DFT results

## monoclinic Ga2S3 (Cc)
PBE0 results
theoretical smallest direct gap: 3.62 eV
lab value: band gap = 3.2 eV

## rhombohedral CrO<sub>6</sub>Sc<sub>3</sub> (R-3, No. 148)
SCAN results
theoretical smallest direct gap: 3.22 eV